molecule of O2 occupying an interstice of an amorphous InGaZnO4 network quenched at 3 kelvin per picosecond, at a site beside a void where it rests at charge 0 as a triplet O2 molecule, with O bonded to no metal, and O bonded to no metal / HSE06 (relaxed in HSE06) (remark: a learned potential made the glass; not checked against measurements, and a related check on crystals missed; one site in one model) / effective correlation energy U: 0.33 eV